DFT results

AgBr (silver(I) bromide) (No. 186), at 3 GPa by PBEsol → electron effective mass m* 0.16 m0 [experiment: AgBr (Fm-3m) at ambient pressure: electron mass 0.287 m_e (polaron)]
ZnS (Cmcm) by mBJ → electron effective mass m* 0.60 m0 [experiment: ZnS (phase not stated): electron mass 0.28 m_e (300 K)]
ordered Ge0.5Sn0.5Se0.5Te0.5 (No. 186) by GLLB-SC → electron effective mass m* 0.33 m0
BiNbO4 (bismuth niobate) (No. 36), uniaxially strained by -2% along [100] by r2SCAN (remark: doubtful) → electron effective mass m* 1.00 m0